First-principles data

formula, case, theory, remark, result
rutile TiO2 with 2 Al_Ti and 2 H_i per 8-f.u. cell, "energetically most favorable arrangement found, no external stress, P1 space group, axes of the rutile parent cell with a ≤ b, single-domain fixed-cell response at 0 K", r²SCAN+rVV10 with PBEsol's Born charges and ε∞, this method missed its lab check; undoped rutile TiO2 comes out much too soft, ⟨ε_s⟩ 52.4; zero-frequency relative permittivity along a 39.4; b-axis static dielectric constant 46.7; static permittivity parallel to the c axis 71.1
Yb-substituted polar orthorhombic HfO2 with Yb on 12.5% of cation sites and 3.12% of the O sites vacant to compensate it, "cell and ions relaxed to zero stress, single Hf28Yb4O62 SQS cell", DFT-PBEsol, -, "⟨ε^S⟩, static relative permittivity 23.4; low-frequency dielectric constant along [100], the long axis, at constant strain 20.1; static dielectric constant along b at fixed strain 23.6; static dielectric constant parallel to the polarization axis c at constant strain 26.6"
"P42/nmc tetragonal Hf0.5Zr0.5O2, Yb on 18.8% of cation sites, compensating O vacancies on 4.69% of O sites", "cell and ions relaxed to zero stress, single Hf13Zr13Yb6O61 SQS cell", DFT (r2SCAN), "the same calculation in r2SCAN+rVV10 missed its lab check; the tetragonal cell is distorted, and is tetragonal only on average; nearer to cubic than to tetragonal", "⟨ε^S⟩, static relative permittivity 30.9; smallest eigenvalue of the static ε_r tensor at zero strain change 27.7; intermediate principal low-frequency dielectric constant at constant strain, ionic plus electronic 29.4; highest principal static k value at fixed strain 35.6"
monoclinic P21/c HfO2 with 3.12% cation-site Mg doping and 1.56% of O sites vacant for charge compensation, "coherent with the (111) plane of the polar phase at +3% biaxial strain, in its own most stable orientation, one SQS supercell (Hf31MgO63)", DFT-PBEsol, not checked against measurements, "⟨ε^S⟩, static relative permittivity 19.2; out-of-plane static dielectric constant (constant strain, long axis ~55° and twofold axis ~55° from the film normal, normal inside the obtuse angle) 19.7; mean high-frequency relative permittivity 5.00; smallest eigenvalue of the static ε_r tensor at zero strain change 15.7; intermediate principal low-frequency dielectric constant at constant strain, ionic plus electronic 20.3; highest principal static k value at fixed strain 21.7"
"P42/nmc tetragonal Hf0.5Zr0.5O2, Mg on 6.25% of cation sites, compensating O vacancies on 3.12% of O sites", "coherent with the (001) plane of the polar phase at -2% biaxial strain, in its own most stable orientation, one SQS supercell (Hf15Zr15Mg2O62)", DFT-PBEsol, "the same calculation in r2SCAN+rVV10 missed its lab check; the tetragonal cell is distorted, and is tetragonal only on average", "⟨ε^S⟩, static relative permittivity 38.6; out-of-plane static permittivity at constant strain, with the four-fold axis perpendicular to the film 21.5; smallest eigenvalue of the static ε_r tensor at zero strain change 21.4; intermediate principal low-frequency dielectric constant at constant strain, ionic plus electronic 38.6; highest principal static k value at fixed strain 55.8"
"(Al, Ta) co-doped CaTiO3 perovskite (1 Al and 1 Ta on Ti sites per 8 f.u.)", "lowest arrangement found, stress-free, space group P-1, pseudocubic axes a ≤ b ≤ c, single domain at 0 K and fixed strain", r²SCAN+rVV10 with PBEsol's Born charges and ε∞, this method missed its lab check; functionals disagree over twofold along one direction; r2SCAN+rVV10 overestimates undoped CaTiO3's permittivity, ⟨ε_s⟩ 166; zero-frequency relative permittivity along a 141; b-axis static dielectric constant 174; static permittivity parallel to the c axis 184
P42/nmc tetragonal modification of HfO2, "coherent with the (101) plane of the polar phase at 0% biaxial strain, in its own most stable orientation", r²SCAN+rVV10, this method missed its lab check; functionals disagree widely, "⟨ε^S⟩, static relative permittivity 73.3; static κ normal to the film at fixed strain, fourfold axis about 45° off the film normal 61.1; smallest eigenvalue of the static ε_r tensor at zero strain change 16.7; intermediate principal low-frequency dielectric constant at constant strain, ionic plus electronic 97.3; highest principal static k value at fixed strain 105.8"
"silicon-doped Hf0.5Zr0.5O2, monoclinic P21/c polymorph, 6.25% cation-site doping", "coherent with the (001) plane of the polar phase at -3% biaxial strain, in its own most stable orientation, one SQS supercell (Hf15Zr15Si2O64)", r²SCAN+rVV10, not checked against measurements; the monoclinic phase is strongly distorted, "⟨ε^S⟩, static relative permittivity 20.3; static permittivity normal to the film at fixed strain, with its long axis along the film's normal and its twofold axis in the film's plane 17.8; mean high-frequency relative permittivity 4.65; smallest eigenvalue of the static ε_r tensor at zero strain change 16.2; intermediate principal low-frequency dielectric constant at constant strain, ionic plus electronic 18.9; highest principal static k value at fixed strain 25.9"
rutile-type TiO2 with 1 Y on the Ti sublattice and 1 F on the O sublattice per 16-formula-unit cell, "single-domain Cm phase, lowest-energy configuration sampled, clamped at its stress-free lattice, 0 K, parent rutile axes ordered a ≤ b", DFT (LDA), "the same calculation in r2SCAN+rVV10 missed its lab check; the rutile cell can't hold a distortion that may lower it; functionals disagree on how polar it is; the cell is polar, so this may be a frozen ferroelectric's response; undoped rutile TiO2 comes out much too soft", ⟨ε_s⟩ 404; zero-frequency relative permittivity along a 288; b-axis static dielectric constant 288; static permittivity parallel to the c axis 640
SrZrO3 in its perovskite form, "monodomain epitaxial (111) film, misfit strain +2%, P21/c symmetry, a ≤ b ≤ c in pseudocubic notation, at 0 K and constant strain", DFT-PBEsol, not checked against measurements, ⟨ε_s⟩ 43.4; static ε_r perpendicular to the film surface 38.5; zero-frequency relative permittivity along a 40.7; b-axis static dielectric constant 40.7; static permittivity parallel to the c axis 48.8
tetragonal P42/nmc ZrO2 with Ti substituting 6.25% of the cations, "coherent with the (001) plane of the polar phase at -1% biaxial strain, in its own most stable orientation, one SQS supercell (Zr30Ti2O64)", DFT (r2SCAN), the same calculation in r2SCAN+rVV10 missed its lab check, "⟨ε^S⟩, static relative permittivity 51.3; static permittivity normal to the film at fixed strain, with its fourfold axis in the film's plane 73.7; smallest eigenvalue of the static ε_r tensor at zero strain change 18.4; intermediate principal low-frequency dielectric constant at constant strain, ionic plus electronic 54.2; highest principal static k value at fixed strain 81.4"
monoclinic P21/c HfO2 with 6.25% cation-site Mg doping and 3.12% of O sites vacant for charge compensation, "coherent with the (111) plane of the polar phase at +2% biaxial strain, in its own most stable orientation, one SQS supercell (Hf30Mg2O62)", DFT (r2SCAN), not checked against measurements, "⟨ε^S⟩, static relative permittivity 18.6; out-of-plane static dielectric constant (constant strain, long axis ~55° and twofold axis ~55° from the film normal, normal inside the obtuse angle) 18.3; mean high-frequency relative permittivity 4.53; smallest eigenvalue of the static ε_r tensor at zero strain change 15.6; intermediate principal low-frequency dielectric constant at constant strain, ionic plus electronic 18.8; highest principal static k value at fixed strain 21.5"
tetragonal (P42/nmc) HfO2 with Sc on 12.5% of the cation sites and compensating vacancies on 3.12% of the O sites, "stress-free, one quasi-random Hf28Sc4O62 cell", hybrid DFT (HSE06), "the same calculation in r2SCAN+rVV10 missed its lab check; the tetragonal cell is distorted, and is tetragonal only on average", "⟨ε^S⟩, static relative permittivity 34.0; smallest eigenvalue of the static ε_r tensor at zero strain change 19.7; intermediate principal low-frequency dielectric constant at constant strain, ionic plus electronic 29.7; highest principal static k value at fixed strain 52.7"
tetragonal (P42/nmc) HfO2 with Co on 6.25% of the cation sites and compensating vacancies on 3.12% of the O sites, "stress-free, one quasi-random Hf30Co2O62 cell", DFT-PBEsol, "the same calculation in r2SCAN+rVV10 missed its lab check; the tetragonal cell is distorted, and is tetragonal only on average", "⟨ε^S⟩, static relative permittivity 35.6; smallest eigenvalue of the static ε_r tensor at zero strain change 20.9; intermediate principal low-frequency dielectric constant at constant strain, ionic plus electronic 32.8; highest principal static k value at fixed strain 53.1"
Ba-substituted polar orthorhombic ZrO2 with Ba on 3.12% of cation sites and 1.56% of the O sites vacant to compensate it, "(111)-oriented film at +1% biaxial strain, single Zr31BaO63 special quasirandom structure", DFT-PBEsol, not checked against measurements, "⟨ε^S⟩, static relative permittivity 27.8; out-of-plane static dielectric constant at fixed strain 27.1; mean high-frequency relative permittivity 5.47; low-frequency dielectric constant along [100], the long axis, at constant strain 23.9; static dielectric constant along b at fixed strain 29.7; static dielectric constant parallel to the polarization axis c at constant strain 29.7"
"P21/c Hf0.5Zr0.5O2 co-doped with 12.5% Al and 6.25% Ge on the cation sublattice, charge-compensated by vacancies on 3.12% of O sites", "cell and ions relaxed to zero stress, single Hf13Zr13Al4Ge2O62 SQS cell", DFT (LDA), -, "⟨ε^S⟩, static relative permittivity 18.9; smallest eigenvalue of the static ε_r tensor at zero strain change 16.4; intermediate principal low-frequency dielectric constant at constant strain, ionic plus electronic 19.1; highest principal static k value at fixed strain 21.1"
monoclinic P21/c HfO2 co-doped with Al (12.5%) and Nb (12.5%) on the cation sublattice, "cell and ions relaxed to zero stress, single Hf24Al4Nb4O64 SQS cell", r²SCAN+rVV10, -, "⟨ε^S⟩, static relative permittivity 19.1; smallest eigenvalue of the static ε_r tensor at zero strain change 15.8; intermediate principal low-frequency dielectric constant at constant strain, ionic plus electronic 19.9; highest principal static k value at fixed strain 21.6"
"germanium-doped Hf0.5Zr0.5O2 in the polar Pca2_1 phase, Ge on 9.38% of cation sites", "cell and ions relaxed to zero stress, single Zr15Hf14Ge3O64 SQS cell", DFT-PBEsol, -, "⟨ε^S⟩, static relative permittivity 27.1; low-frequency dielectric constant along [100], the long axis, at constant strain 20.6; static dielectric constant along b at fixed strain 30.2; static dielectric constant parallel to the polarization axis c at constant strain 30.4"
"P42/nmc tetragonal Hf0.5Zr0.5O2, Co on 6.25% of cation sites, compensating O vacancies on 3.12% of O sites", "cell and ions relaxed to zero stress, single Hf15Zr15Co2O62 SQS cell", DFT (r2SCAN), "the same calculation in r2SCAN+rVV10 missed its lab check; the tetragonal cell is distorted, and is tetragonal only on average", "⟨ε^S⟩, static relative permittivity 43.6; smallest eigenvalue of the static ε_r tensor at zero strain change 20.2; intermediate principal low-frequency dielectric constant at constant strain, ionic plus electronic 38.5; highest principal static k value at fixed strain 72.1"
Y-substituted polar orthorhombic ZrO2 with Y on 6.25% of cation sites and 1.56% of the O sites vacant to compensate it, "(001)-oriented film at +1% biaxial strain, single Zr30Y2O63 special quasirandom structure", r²SCAN+rVV10, not checked against measurements, "⟨ε^S⟩, static relative permittivity 26.3; out-of-plane static dielectric constant at fixed strain 28.8; mean high-frequency relative permittivity 4.96; low-frequency dielectric constant along [100], the long axis, at constant strain 21.8; static dielectric constant along b at fixed strain 28.1; static dielectric constant parallel to the polarization axis c at constant strain 28.8"
polar orthorhombic (Pca21) Hf0.5Zr0.5O2 with Sm on 12.5% of the cation sites and compensating vacancies on 3.12% of the O sites, "stress-free, one quasi-random Hf14Zr14Sm4O62 cell", DFT (r2SCAN), the polar phase is strongly distorted, "⟨ε^S⟩, static relative permittivity 28.2; low-frequency dielectric constant along [100], the long axis, at constant strain 22.5; static dielectric constant along b at fixed strain 29.4; static dielectric constant parallel to the polarization axis c at constant strain 32.7"
4-formula-unit SrTiO3 perovskite supercell with 3 Ba substituted for Sr, "lowest arrangement found, (001) film at +1% biaxial strain, space group Pmm2, pseudocubic axes a ≤ b, single domain at 0 K and fixed strain", r²SCAN+rVV10 with PBEsol's Born charges and ε∞, "this method missed its lab check; for one orientation of the dopants; the cell is polar, so this may be a frozen ferroelectric's response; omits the quantum motion that keeps real SrTiO3 non-polar", ⟨ε_s⟩ 171; static ε_r perpendicular to the film surface 431; zero-frequency relative permittivity along a 41.7; b-axis static dielectric constant 41.7; static permittivity parallel to the c axis 431
polar Pca2₁ ZrO2 with cation-site fractions of 6.25% Sc and 6.25% Nb, "cell and ions relaxed to zero stress, single Zr28Sc2Nb2O64 SQS cell", DFT-PBEsol, -, "⟨ε^S⟩, static relative permittivity 27.1; low-frequency dielectric constant along [100], the long axis, at constant strain 23.3; static dielectric constant along b at fixed strain 29.8; static dielectric constant parallel to the polarization axis c at constant strain 28.3"
monoclinic (P21/c) Hf0.5Zr0.5O2 with Sc on 12.5% of the cation sites and Nb on 12.5% of the cation sites, "stress-free, one quasi-random Hf12Zr12Sc4Nb4O64 cell", hybrid DFT (HSE06), -, "⟨ε^S⟩, static relative permittivity 19.6; smallest eigenvalue of the static ε_r tensor at zero strain change 16.1; intermediate principal low-frequency dielectric constant at constant strain, ionic plus electronic 20.3; highest principal static k value at fixed strain 22.3"
rutile TiO2 with 1 Ga_Ti and 1 Li_i per 8-f.u. cell, "lowest arrangement found, stress-free, space group P-1, the ideal rutile cell's axes a ≤ b, single domain at 0 K and fixed strain", DFT (LDA), the same calculation in r2SCAN+rVV10 missed its lab check; functionals disagree over twofold along one direction; undoped rutile TiO2 comes out much too soft, ⟨ε_s⟩ 106; zero-frequency relative permittivity along a 83.3; b-axis static dielectric constant 124; static permittivity parallel to the c axis 110
polar orthorhombic (Pca21) ZrO2 with Y on 12.5% of the cation sites and Ta on 12.5% of the cation sites, "stress-free, one quasi-random Zr24Y4Ta4O64 cell", hybrid DFT (HSE06), -, "⟨ε^S⟩, static relative permittivity 26.3; low-frequency dielectric constant along [100], the long axis, at constant strain 21.7; static dielectric constant along b at fixed strain 28.6; static dielectric constant parallel to the polarization axis c at constant strain 28.6"
perovskite LaScO3, "(110) film at +2% biaxial strain, space group Pnma, pseudocubic axes a ≤ b, single domain at 0 K and fixed strain", DFT (LDA), not checked against measurements, ⟨ε_s⟩ 31.7; static ε_r perpendicular to the film surface 31.4; zero-frequency relative permittivity along a 29.9; b-axis static dielectric constant 29.9; static permittivity parallel to the c axis 35.4
Sm-substituted polar orthorhombic ZrO2 with Sm on 6.25% of cation sites and 1.56% of the O sites vacant to compensate it, "cell and ions relaxed to zero stress, single Zr30Sm2O63 SQS cell", DFT (LDA), -, "⟨ε^S⟩, static relative permittivity 25.3; low-frequency dielectric constant along [100], the long axis, at constant strain 21.3; static dielectric constant along b at fixed strain 26.7; static dielectric constant parallel to the polarization axis c at constant strain 28.0"
monoclinic P21/c HfO2 with 6.25% cation-site Gd doping and 1.56% of O sites vacant for charge compensation, "coherent with the (001) plane of the polar phase at -2% biaxial strain, in its own most stable orientation, one SQS supercell (Hf30Gd2O63)", DFT (r2SCAN), not checked against measurements, "⟨ε^S⟩, static relative permittivity 16.7; static permittivity normal to the film at fixed strain, with its long axis along the film's normal and its twofold axis in the film's plane 14.8; mean high-frequency relative permittivity 4.52; smallest eigenvalue of the static ε_r tensor at zero strain change 14.3; intermediate principal low-frequency dielectric constant at constant strain, ionic plus electronic 17.6; highest principal static k value at fixed strain 18.3"
monoclinic P21/c ZrO2 co-doped with Gd (3.12%) and Nb (3.12%) on the cation sublattice, "cell and ions relaxed to zero stress, single Zr30GdNbO64 SQS cell", DFT-PBEsol, -, "⟨ε^S⟩, static relative permittivity 21.1; smallest eigenvalue of the static ε_r tensor at zero strain change 17.1; intermediate principal low-frequency dielectric constant at constant strain, ionic plus electronic 22.1; highest principal static k value at fixed strain 24.2"
"polar orthorhombic (Pca21) HfO2 with Sr on 6.25% of the cation sites and compensating vacancies on 3.12% of the O sites, with the dopants filling adjacent cation planes in turn, normal to the polar phase's b axis", "stress-free, Hf30Sr2O62 cell", DFT (LDA), -, "⟨ε^S⟩, static relative permittivity 21.1; low-frequency dielectric constant along [100], the long axis, at constant strain 19.7; static dielectric constant along b at fixed strain 21.8; static dielectric constant parallel to the polarization axis c at constant strain 21.9"
monoclinic P21/c ZrO2 with 12.5% cation-site Gd doping and 3.12% of O sites vacant for charge compensation, "coherent with the (001) plane of the polar phase at 0% biaxial strain, in its own most stable orientation, one SQS supercell (Zr28Gd4O62)", DFT (LDA), not checked against measurements, "⟨ε^S⟩, static relative permittivity 19.1; static permittivity normal to the film at fixed strain, with its long axis along the film's normal and its twofold axis in the film's plane 16.4; mean high-frequency relative permittivity 5.16; smallest eigenvalue of the static ε_r tensor at zero strain change 16.3; intermediate principal low-frequency dielectric constant at constant strain, ionic plus electronic 19.9; highest principal static k value at fixed strain 21.0"